When the reaction [C4H9O3P]H* + HfCp(NMe2)3 → [C4H9O3P]Hf(C5H5)(NMe2)2* + HNMe2 (HfCp(NMe2)3 = (cyclopentadienyl)tris(dimethylamido)hafnium) at a full inhibitor layer of butylphosphonic acid (bound by BuPO3H2 + OH* → PC4H10O3* + H2O; 3.4 per nm²), less one molecule per cell, on a-SiO₂ with an OH site density of 4.1 sites/nm² (1.45 nm² periodic slab, gas held at 10 Pa) is calculated with transition-state theory on ωB97M-V//r2SCAN+rVV10 (remark: not checked against measurements; an upper limit; one patch of a glass that a learned potential made; the slab has a lower form; with estimated vibrations), the base-10 logarithm of the per-site net rate in s⁻¹ at 150 °C, assuming no competing reactions is 4.1, the base-10 logarithm of the per-site net rate in s⁻¹ at 250 °C, assuming no competing reactions is 4.1 and the base-10 logarithm of the per-site net rate in s⁻¹ at 350 °C, assuming no competing reactions is 4.0.
When the gas-phase reaction GaH2Ph → GaH + C6H6 is calculated with PBE0-D3(BJ), the size of the imaginary frequency along the reaction coordinate at the transition state is 1257 cm^-1, the r‡(Ga···H), breaking is 1.551 angstrom, the r‡(Ga···C), breaking is 2.233 angstrom and the forming C-H bond length in the transition state is 1.682 angstrom.
When cyclo[CH₂CHCHCHCH₂CHCHCH]* + O* → cyclo[CCHCH₂CHCHCHCH₂CH]* + OH* on Rh(111) is calculated with harmonic transition-state theory on optB88-vdW//rev-vdW-DF2 (remark: the same calculation in rev-vdW-DF2 missed its lab check on barriers), the log10 of the forward rate coefficient in s⁻¹ per surface site at 200 °C, for unit coverages of the reactants is -2.6, the log10 of the forward rate coefficient in s⁻¹ per surface site at 300 °C, for unit coverages of the reactants is 0.2, the log10 of the forward rate coefficient in s⁻¹ per surface site at 400 °C, for unit coverages of the reactants is 2.1 and the log10 of the reverse rate coefficient in s⁻¹ per surface site at 300 °C, for unit coverages of the reacting species is 2.8.
When interstitial N in monoclinic HfO2 (P21/c) (charge +3) is calculated with r2SCAN meta-GGA (remark: such values missed their lab check), the initial-state shift in O 1s core-electron binding energy (ΔCEBE) from its perfect-crystal value, for a single atom 2.9 Å from the defect center is 0.56 eV, the oxygen 1s initial-state core-level shift (CLS) in binding energy with respect to the pristine crystal, for the one atom with the lower value among 2 inequivalent types 3.1 Å from the center of the defect is 0.70 eV, the initial-state O 1s core-level shift (CLS, binding-energy scale) from pristine bulk for one atom in the shell 3.1 Å from the defect center, higher in value of the shell's 2 site classes is 1.01 eV, the initial-state shift in O 1s core-electron binding energy (ΔCEBE) from its perfect-crystal value, for a single atom 3.2 Å from the defect center is 0.85 eV, the initial-state shift in O 1s core-electron binding energy (ΔCEBE) from its perfect-crystal value, for a single atom 3.3 Å from the defect center is 0.99 eV and the initial-state shift in O 1s core-electron binding energy (ΔCEBE) from its perfect-crystal value, for a single atom 4.2 Å from the defect center is 0.95 eV.
We ran HSE06 ΔSCF on r2SCAN geometries on the V_Ga–Sn_Ga pair in GaAs (gallium monoarsenide) (charge -2, atom: As with 3 Ga at 2.41 to 2.43 Å, 2.2 Å from the defect) (remark: such values missed their lab check; one k-point can split like atoms by about 0.3 eV) and found that its change in arsenic 3d binding energy from its perfect-crystal value is -1.14 eV.
We ran PBE0-D3(BJ)//ωB97X-D3(BJ) on gaseous Mo(C2H5)Cl3 (remark: the singlet is spin-contaminated, so the true gap may be twice this) and found that its singlet–triplet gap (ES − ET) is 43.7 kJ/mol.
We ran r2SCAN+rVV10 on a regular Si-O bond near the interface of HfO2/SiO2 on Si0.75Ge0.25(001) strained to Si (0.5 Å into the amorphous SiO2 from interface 1, the upper (001) face of Si0.75Ge0.25 against SiO2, total charge 0, reaction: Si-O + HF → Si-F + H-O) (remark: one path at one site in one model; not checked against measurements) and found that its forward reaction barrier is 0.96 eV, its back-reaction barrier, Eb,rev is 0.79 eV and its reaction energy, ΔE is 0.17 eV.
When the isolated neutral B–Ca diatomic system (lowest electronic state found, head-on collision, vs. center-of-mass energy) is calculated with scalar-relativistic r2SCAN (remark: not checked against measurements), the distance of closest approach at 1 eV is 1.698 angstrom, the distance of closest approach at 3 eV is 1.526 angstrom, the distance of closest approach at 10 eV is 1.218 angstrom, the distance of closest approach at 30 eV is 0.966 angstrom, the distance of closest approach at 100 eV is 0.723 angstrom and the distance of closest approach at 300 eV is 0.4933 angstrom.
When the gas-phase ion-pair formation e⁻ + SnHMe2 → SnHMe⁺ (rearranged) + CH3⁻ + e⁻ is calculated with PBE0-D3(BJ)//ωB97X-D3(BJ) (remark: not checked against measurements), the thermochemical reaction threshold ΔE(0 K) is 8.97 eV.
We ran LC-ωPBE-D3(BJ)/SMD//B3LYP-D4 with no outer waters on the aqueous conversion of [Zn(C2HO4)(H2O)4]⁺ (octahedral, singlet, ligand bound by 2 carboxyl O, protonated at carboxyl O) to [Zn(C2HO4)(H2O)3]⁺ (trigonal bipyramidal, singlet, ligand bound by 2 carboxyl O, protonated at carboxyl O) (balanced by liquid water; ligand, in any protonation state: oxalate) (remark: not checked against measurements) and found that its standard ΔG at 25 °C is 5.5 kJ/mol.
When tetragonal (P42/nmc) Hf0.5Zr0.5O2 with Ce on 12.5% of the cation sites (clamped to the polar phase's (111) plane at +2% biaxial strain, in its own lowest orientation, one quasi-random Hf14Zr14Ce4O64 cell) is calculated with DFT-LDA (remark: not checked against measurements; the tetragonal cell is distorted, and is tetragonal only on average), the average high-frequency dielectric constant ε∞ is 5.68.
When one additional Na atom in an amorphous SiOₓ network with x = 1.75 (EF at midgap) is calculated with HSE06 on r2SCAN geometries (remark: not checked against measurements; the glass is a bond-switching model), the ground-state charge state is 1 e.
When an interstitial O₂ in amorphous InGaZnO_x (In:Ga:Zn = 2:3:1) (void-adjacent site average, EF = E_CBM, vs. O₂(g)) is calculated with HSE06 hybrid DFT (remark: a learned potential made the glass; not checked against measurements, and a related check on crystals missed; without dispersion), the ΔEf (charge 0) is 1.04 eV, the ΔEf (charge -1) is 0.47 eV and the ΔEf (charge -2) is -0.25 eV.
We ran unimolecular rate theory on r2SCAN-D4//PBE0-D3(BJ) on gaseous Al(CH3CH(CH2)CH3)2(N(CH3)2) (10 Pa in 100 Pa of N2) (remark: the same calculation in ωB97M-V missed its lab check on main-group rates) and found that its log₁₀ of the overall single-step unimolecular decomposition rate (s⁻¹) at 100 °C is -3.4, its log₁₀ of the overall single-step unimolecular decomposition rate (s⁻¹) at 200 °C is 0.1, its log₁₀ of the overall single-step unimolecular decomposition rate (s⁻¹) at 300 °C is 2.4, its log₁₀ of the overall single-step unimolecular decomposition rate (s⁻¹) at 400 °C is 4.1 and its T(k_tot = 0.01 s⁻¹) for one-step unimolecular decomposition is 135 °C.
We ran r2SCAN+rVV10 on the reaction Al-O + H2O → Al-OH + H-O of one molecule with one Al-O bond in HfAl₂O₅ glass (at one 1.71 Å bond picked for a low transition state, with the attacked Al bonded to 4 O, and the leaving O to 2 Al and 1 Hf at angles of 123° and 128° to the bond, in the product) (remark: a learned potential made the glass; other bonds change too; the attacked bond doesn't fully break) and found that its Bader charge on the attacked Al atom is 2.50 e, its q_Bader(leaving O) is -1.50 e, its Bader effective charge of the O atom originating from the molecule is -1.52 e and its net Bader charge on the transferring H is 0.65 e.
When a C atom (in C6H6N; bonded to H and 2 C, and to Ru of the surface; C-C 1.43 to 1.44 Å, C-surface Ru 2.49 Å; one of 2 alike) of the adsorbed product of the step aniline → NHPh* + H* (aniline dissociates at a bond to H) on bare Ru(0001) slab (0.99 nm⁻² coverage) is calculated with RPBE ΔSCF on r2SCAN+rVV10 geometries (remark: not checked against measurements; the product may have lower forms), the shift in carbon 1s binding energy, after addition of the substrate's work function before adsorption, from that of carbon bonded to H and 2 C in aniline vapour (1.39 and 1.40 Å from its non-hydrogen neighbours) is -0.40 eV.
We ran ωB97M-V/C-PCM//B3LYP-D4 on the aqueous cleavage of the Si-N bond of Si(NH2)3-N(SiH3)2 (a cluster model of silicon nitride) by OH⁻ with N(CH3)4⁺ (3 further explicit waters, etchant at 1 mol/L, its parts already together, associative path) (remark: this method missed its lab check; ωB97M-V's Si-N barriers are far below those from measured etch rates) and found that its effective activation Gibbs energy at 25 °C (maximum rise above the lowest preceding minimum, reactants included) is 56.1 kJ/mol and its log10 of the reaction rate per bond in 1/s from the Eyring equation at 25 °C with the preassociated etchant complex at 1 M is 3.0.
We ran harmonic transition-state theory on optB88-vdW//rev-vdW-DF2 on the reaction Ni(EtCp)2* → Ni(cyclo[C(CHCH3)CHCHCHCH])(EtCp)* + H* on Si-terminated NiSi2(111) (remark: the same calculation in rev-vdW-DF2 missed its lab check on barriers) and found that its log10 k_fwd (s⁻¹) at 200 °C is 8.1, its log10 k_fwd (s⁻¹) at 300 °C is 9.0, its log10 k_fwd (s⁻¹) at 400 °C is 9.7, its log10 of the reverse rate coefficient in s⁻¹ per surface site at 300 °C, for unit coverages of the reacting species is 5.3 and its log10 of the fraction of gas-phase collisions with the surface that lead to reaction at 300 °C is 0.0.
When F on O's site next to interstitial H in alpha-Al2O3 (R-3c) (charge -1, spin 1/2, about C1 symmetry, nucleus: Al with 1 F at 1.82 Å and 5 O at 1.91 to 2.06 Å, 2.66 Å from the atom with the most spin) is calculated with DD-PBE0 on HSE06 geometries (remark: this charge is never the stable one), the ²⁷Al quadrupolar coupling constant is 3.70 MHz and the Voronoi spin population of the atom is 0.156 electrons.
When S site substituted by O₂ in free-standing 2D 1T-SnS₂ is calculated with r2SCAN+rVV10 + SOC (remark: such values missed their lab check), the (0/2+) CTL above the VBM is 0.11 eV, the (0/2+) CTL below the CBM is 1.85 eV and the CTL (+2/0) w.r.t. vacuum is -7.00 eV.
We ran PBEsol on rescaled r2SCAN geometries on a free-standing 0.22 nm thick (110) film of W (Im-3m) (1 atomic layer) (remark: this method missed its lab check on elements' work functions) and found that its workfunction ϕ is 5.40 eV.
When near-interfacial O_i defect in an a-HfO₂/a-InGaZnO₄ stack (site in a-InGaZnO₄ at 1.4 Å from interface no. 1, bound to 1 O in the +2 state and to 1 Ga plus 3 Zn in the -2 state, Fermi energy at the a-InGaZnO₄ valence band edge, vs. O₂ molecules) is calculated with HSE06 hybrid DFT (remark: one site in one model; not checked against measurements), the ΔEf, charge state +1 is -0.29 eV.
We ran GGA-PBEsol on potassium interstitial migration in beta-trisilicon tetranitride (path: the lowest for long-range travel along one line, charge +1) (remark: not checked against measurements) and found that its minimum eigenvalue of ΔPij = Pij(saddle) − ⟨Pij(ground state)⟩, averaged over orientations, P being the elastic dipole tensor (positive for expansion) is -0.6 eV, its intermediate principal component of the activation elastic dipole, saddle point minus orientation-averaged ground state (positive if it expands the crystal) is 0.6 eV and its largest eigenvalue of ΔPij = Pij(saddle) − ⟨Pij(ground state)⟩ averaged over orientations (positive for lattice expansion) is 0.6 eV.
We ran transition-state theory on optB88-vdW//r2SCAN+rVV10 on HfCl4 adsorbed on a full inhibitor layer of acetic acid (bound by AcOH → C2H3O2* + ½ H2; 6.8 per nm²) on Co(0001) (clean surface) (1.47 nm² periodic slab, gas held at 10 Pa) (remark: not checked against measurements; with estimated vibrations) and found that its base-10 logarithm of the equilibrium fractional coverage of the intact adsorbate at 250 °C, without reactions is -9.1.
We ran harmonic transition-state theory on optB88-vdW//rev-vdW-DF2 on the reaction Si2* → 2 Si* on Si-terminated TaSi2(10-12) (remark: the same calculation in rev-vdW-DF2 missed its lab check on barriers; the saddle has no imaginary mode on a rigid slab; the surface itself rearranges) and found that its log10 of the reverse rate coefficient in s⁻¹ per surface site at 300 °C, for unit coverages of the reacting species is 8.8.
We ran r2SCAN meta-GGA on zinc interstitial migration in CuAu-I ordered As₂GaIn (an ordered alloy, path: the lowest for long-range travel within one plane, charge +2) (remark: a rival form or path lies close; not checked against measurements) and found that its migration volume ΔVm = ∂Em/∂P is -4.0 Å^3, its strain derivative of the migration barrier for biaxial strain in the (001) plane (tensile positive) is 18 meV/%, its minimum strain derivative of the migration barrier over orientations, for tensile strain under uniaxial stress along [100] of the tetragonal cell is 5 meV/% and its highest slope of migration energy versus tensile strain among orientations, uniaxial stress along [100] (tetragonal axes) is 13 meV/%.
We ran rev-vdW-DF2 on BHCl₂(a) → BHCl(a) + Cl(a) on the Mo(321) facet and found that its d(Cl–B) at the transition state for the bond being cleaved is 2.40 angstrom, its ν_imag of the transition state (magnitude, slab frozen) is 162 cm^-1, its Bader charge on the adsorbate in the transition state (net) is -1.09 e and its zero-point energy contribution to the forward activation barrier is -0.02 eV.
When the gas-phase dissociation AlMe2Br → AlMeBr + CH3 is calculated with r2SCAN-D4//ωB97X-D3(BJ) (remark: not checked against measurements), the energy required to break the bond at T = 0 K is 3.23 eV.
We ran DFT-LDA on polar orthorhombic (Pca21) HfO₂ with Ti on 18.8% of the cation sites (zero stress, single Hf₂₆Ti₆O₆₄ SQS, single domain, axis 1 ∥ long axis, axis 3 ∥ P (fluorite reference)) (remark: not checked against measurements; uncertain, as one strain is very soft) and found that its piezoelectric charge constant d31 is -4.5 pm/V, its piezoelectric charge constant d32 is -2.3 pm/V, its piezoelectric charge constant d15 is -5.6 pm/V and its piezoelectric charge constant d24 is 9.8 pm/V.
We ran RPBE on a threefold-coordinated Ga atom with one dangling bond and three N neighbours, near the interface between Si₃N₄ and the polar faces of GaN (0.6 Å into the GaN from interface 1, the Ga face, (0001), of GaN against Si3N4, total charge 0, reaction: Ga-H + H′2 → Ga-H′ + HH′) (remark: one path at one site in one model; the H2 is bound to the site; not checked against measurements) and found that its forward reaction barrier is 0.78 eV.
When a C atom (bonded to 3 Si at 1.82 to 1.83 Å; 1.7 Å from the defect's centre; 0.9 Å into the 4H-SiC from the interface) at an O vacancy (charge +1; spin moment 1 μB; 0.6 Å into the amorphous SiO2 from the interface) in a stack of SiO₂ on a 4H-SiC(112̄0) substrate is calculated with HSE06 hybrid DFT (remark: one small model of the interface), the ground-state C partial charge from intrinsic atomic orbitals is -0.87 e.
We ran LAK on r2SCAN geometries on SnO₂ (P42/mnm) with a substitutional hydrogen concentration of 1.1×10²¹ cm⁻³ (2.08% of the oxygen positions) (non-SOC calculation, ordered array of neutral impurities, host at its undoped r2SCAN lattice constants) (remark: not checked against measurements) and found that its number of conduction electrons per impurity atom is 1.